H atom adsorbed on Ir(111) at a N precoverage of 5.8 nm⁻², surface cell area 1.03 nm² by rev-vdW-DF2 → d(H_ads–Ir_surf), shortest 1.60 Å
tungsten mononitride [Pm-3m], Fe on the N site (FeN) by optB86b-vdW on r2SCAN geometries (remark: not checked against measurements) → heat of solution of iron (references: bulk Fe, N₂) 2.70 eV
carbon [Fd-3m], Sr substitutional (SrC), net charge: +1, number of unpaired electrons: 3 by r2SCAN + T-matrix (remark: not checked against measurements; leaves out scattering by the defect's spin or reorientation) → frequency of the lowest phonon-scattering resonance, sharp or broad, determined from scattering phase shifts 3.8 THz
gaseous RhCp(CO)(CNMe), name: carbonyl(cyclopentadienyl)(methyl isocyanide)rhodium by G0W0@ωB97X-D3(BJ)//ωB97X-D3(BJ) (remark: not checked against measurements) → ionization energy of occupied level 13, counted from the highest, degenerate levels grouped 15.0 eV, ionization energy of occupied level 14, counted from the highest, degenerate levels grouped 16.4 eV, ionization energy of occupied level 15, counted from the highest, degenerate levels grouped 17.3 eV, ionization energy of occupied level 16, counted from the highest, degenerate levels grouped 17.8 eV, ionization energy of occupied level 17, counted from the highest, degenerate levels grouped 18.0 eV, ionization energy of occupied level 18, counted from the highest, degenerate levels grouped 18.6 eV
bare InP (110) substrate, Si atom (in Cl3Si; bonded to 3 Cl, and to In of the surface) of the adsorbed product of the step Si2Cl6 → SiCl3* + SiCl3* (SiCl3 = trichlorosilyl), 0.68 nm⁻² coverage by r2SCAN ΔSCF on r2SCAN+rVV10 geometries (remark: its lab check passed, but had no case like this; the product may have lower forms) → binding energy Eb of the silicon 2p3/2 level with respect to the vacuum level of the surface without adsorbates (calibrated to one measured line) 106.94 eV
amorphous HfO₂ surface at a coverage of 6.7 F atoms per nm², surface O atom (bonded to 3 Hf, and to Ti of the adsorbate; 3.2 Å below the adsorbate-free surface's top heavy atom) beside intact adsorbed TiCl4, 0.84 nm⁻² coverage by HSE06 ΔSCF on r2SCAN+rVV10 geometries (remark: its lab check passed, but had no case like this; one small patch, and a learned potential made the glass; the surface is metastable, as it has a lower form; a bond of the surface opens) → binding energy Eb of the oxygen 1s level with respect to the vacuum level of the surface without adsorbates (calibrated to one measured line) 535.94 eV, O 1s CLS relative to the substrate component 0.31 eV
a-In–Ga–Zn–O with cation ratio In:Ga:Zn = 5:1:3, O atom (bonded to 1 Ga and 2 Zn; 2.57 Å from the defect) at an O vacancy holding two H (charge 0; as two H on metals; the missing O was bonded to 2 In and 2 Zn; nearest metals In at 2.1 Å, Zn at 2.3 Å, In at 2.4 Å, Zn at 2.6 Å and Zn at 3.7 Å) by LAK on r2SCAN geometries (remark: such values missed their lab check; a learned potential made the glass) → ¹⁷O C_Q 4.90 MHz
bare Cu(111) surface, reaction SiH2* → SiH* + H* (further dissociation; following SiH4 → SiH3* + H* and then SiH3* → SiH2* + H*; the grafted Si is bonded to three Cu of the surface), 0.88 nm² surface cell by rev-vdW-DF2//r2SCAN+rVV10 (remark: not checked against measurements) → energy barrier 0.22 eV, activation energy of the reverse reaction 0.21 eV
RuCl₃* → RuCl₂* + Cl* on Al/Ru-terminated RuAl(110) by RPBE//rev-vdW-DF2 (remark: this method puts whole depositions too far uphill) → reaction energy at infinite separation of the adsorbed species -0.59 eV
SiC [F-43m], under a constant hydrostatic pressure of 8 GPa, in tension along [100], other stresses relaxed, stress and strain counted from the hydrostatic state by HSE06 on r2SCAN geometries (remark: on a coarse k-mesh that may miss the band edges) → band gap at the r2SCAN maximum stress 0.00 eV
wurtzite-type CaO supercell (16 f.u.) with 4 Be substituting for Ca, single SQS, relaxed to zero stress by HSE06 on r2SCAN+rVV10 geometries (remark: not checked against measurements; the wurtzite cell is probably only metastable; the wurtzite cell's phonons weren't tested) → energy relative to the rock-salt phase 96.0 meV per formula unit
HZO [Pc], N interstitial (Nᵢ), spin-polarized, total moment 0 μB at charge state +5 and 1 μB at charge state +4, not the lowest-energy structure but a metastable one at charge state +4 by HSE06 (remark: one charge is never the lowest (negative U); an unsure charge correction; one vibration describes it poorly; a lower structure may be missing; such values missed their lab check) → Huang–Rhys factor in charge state +5, starting from the geometry of charge state +4 28, ħΩ (charge +5, +5/+4 configuration coordinate) 57 meV, Huang–Rhys factor in charge state +4, starting from the geometry of charge state +5 110, ħΩ (charge +4, +5/+4 configuration coordinate) 37 meV